Compound, Space group, Case, Functional, Remark, Ideal compressive strength (first maximum of the true stress) [GPa], Engineering compression strain ε_peak corresponding to the peak stress [%]
hafnia, P2_1/c, "monoclinic baddeleyite, a < b < c, β = 100°, under uniaxial compressive stress along [001]", RPBE, not checked against measurements; in r2SCAN an instability sets in before the peak, 68.1, 24